Calculated properties

LDA + Kubo-Greenwood on PBEsol geometries run on CoSi [P2₁3], random distribution of interstitial carbon, 3.1 per 100 lattice sites, begun with parallel moments, atoms at rest, averaged over directions, two spin channels in parallel (remark: not checked against measurements; spin mixing could raise it; unreliable and perhaps mostly an artifact, as the method gives even the perfect crystal a sizable resistivity; the host has few or slow carriers, so it may be off severalfold; the interstitials may not be on their most stable site; another site could change it twofold or more) finished: residual resistivity ρ0 = 395 uOhm cm, residual resistivity per unit defect concentration = 130 μΩ cm per % of sites